Computed values

| formula | space group | system | theory | remark | surface energy per unit area [J/m²] |
|---|---|---|---|---|---|
| SnTaNbO6 | Cm | (010) surface, 7.7 Å film | DFT (PBEsol) | - | 0.53 |
| Mo2Si3C5 | Imm2, No. 44 | (010) face, 15.3 Å slab | r²SCAN+SOC | doubtful: it includes the strain energy of another functional's geometry | 1.58 |